Simulation summary

InGa3Se3S (P3m1, #156)
functional: optB88-vdW
remark: doubtful: it includes the strain energy of another functional's geometry
formation energy per atom: -0.58 eV/atom

AgCuAl6 (P4/mmm, #123)
functional: DFT (LDA)
lattice parameter along the a axis: 5.563 Å
c-axis length: 3.939 Å
density ρ: 4.540 g/cm^3
mean distance to the closest neighbouring atom: 2.735 Å
shortest bond length from Cu to its first coordination sphere: 2.742 Å
d_max from Cu to its first coordination shell: 2.782 Å